Task: estimate the DFT (PBEsol) result for perovskite CaTiO3:Bi,Na (1 Bi_Ca + 1 Na_Ca per 8 f.u.) (most stable configuration found, fully relaxed, Pm symmetry, pseudocubic a ≤ b ≤ c, clamped single-domain values at 0 K) (remark: the same calculation in r2SCAN+rVV10 missed its lab check; the perovskite cell's tilts and polarity may come from its cation order; the cell is polar, so this may be a frozen ferroelectric's response; r2SCAN+rVV10 overestimates undoped CaTiO3's permittivity).
Answer: minimum principal static relative permittivity 106, middle eigenvalue of the static dielectric tensor 349 and max. principal static k-value 382

Q: What does DFT-LDA give for TiO2 in the anatase structure with 1 Ti vacancy accompanying 4 Ti-site P per 12 formula units (most stable of the configurations tested, unstressed P1 structure, axes as in ideal anatase with a ≤ b, single-domain constant-strain values at 0 K) (remark: the same calculation in r2SCAN+rVV10 missed its lab check; the anatase cell is partly reconstructed)?
A: The minimum principal static relative permittivity is 15.2, the middle eigenvalue of the static dielectric tensor is 18.9 and the max. principal static k-value is 25.2.

Q: What does r2SCAN+rVV10 with PBEsol's Born charges and ε∞ give for (Y + Mo)-doped rutile TiO2 (16-f.u. cell, Ti sites substituted with 2 Y and 1 Mo) (lowest-energy arrangement identified, unstressed, P1, a ≤ b in the ideal rutile setting, single-domain constant-strain response at 0 K) (remark: this method missed its lab check; the rutile cell is partly reconstructed; the rutile cell can't hold a distortion that may lower it; the cell is polar, so this may be a frozen ferroelectric's response; undoped rutile TiO2 comes out much too soft)?
A: The minimum principal static relative permittivity is 94.7, the middle eigenvalue of the static dielectric tensor is 143 and the max. principal static k-value is 205.

Task: estimate the DFT-LDA result for (Pb + Ta)-doped rutile TiO2 (16-f.u. cell, Ti sites substituted with 1 Pb and 2 Ta) (lowest-energy arrangement identified, unstressed, P1, a ≤ b in the ideal rutile setting, single-domain constant-strain response at 0 K) (remark: the same calculation in r2SCAN+rVV10 missed its lab check; the rutile cell can't hold a distortion that may lower it; the cell is polar, so this may be a frozen ferroelectric's response; the gap is narrow, which makes responses unsure; undoped rutile TiO2 comes out much too soft).
Answer: minimum principal static relative permittivity 185, middle eigenvalue of the static dielectric tensor 376 and max. principal static k-value 467

Task: estimate the DFT-LDA result for perovskite BaZrO3:In,Nb (1 In_Zr + 1 Nb_Zr per 8 f.u.) (lowest-energy arrangement found, stress-free relaxation, SG P-1, pseudocubic axes chosen so a ≤ b ≤ c, single domain at 0 K with strain fixed) (remark: the same calculation in r2SCAN+rVV10 missed its lab check; its symmetry isn't settled).
Answer: minimum principal static relative permittivity 45.5, middle eigenvalue of the static dielectric tensor 57.3 and max. principal static k-value 62.5

Task: estimate the DFT-LDA result for defective BaZrO3 in the perovskite structure with 1 O vacancy and 1 Zr-site Ba per 8 f.u. (most stable configuration found, fully relaxed, P1 symmetry, pseudocubic a ≤ b ≤ c, clamped single-domain values at 0 K) (remark: the same calculation in r2SCAN+rVV10 missed its lab check; the cell is polar, so this may be a frozen ferroelectric's response).
Answer: minimum principal static relative permittivity 30.9, middle eigenvalue of the static dielectric tensor 37.5 and max. principal static k-value 44.1

Task: estimate the DFT (PBEsol) result for rutile-phase TiO2 containing 1 Sb in place of Ti and 1 N in place of O per 16 formula units (lowest-energy config. found, zero-stress cell, s.g. Cm, ideal-rutile axes a ≤ b, monodomain, const. strain, 0 K) (remark: the same calculation in r2SCAN+rVV10 missed its lab check; functionals disagree on whether it's polar; the cell is polar, so this may be a frozen ferroelectric's response; undoped rutile TiO2 comes out much too soft).
Answer: minimum principal static relative permittivity 211, middle eigenvalue of the static dielectric tensor 235 and max. principal static k-value 424

Task: estimate the DFT-LDA result for the 8-formula-unit BaTiO3 perovskite supercell with 4 Nd substituted for Ba and 4 Al for Ti (single SQS, unstressed, space group Cc (No. 9), a ≤ b ≤ c (pseudocubic), single-domain, T = 0 K, strain held fixed) (remark: the same calculation in r2SCAN+rVV10 missed its lab check).
Answer: minimum principal static relative permittivity 43.7, middle eigenvalue of the static dielectric tensor 48.1 and max. principal static k-value 59.9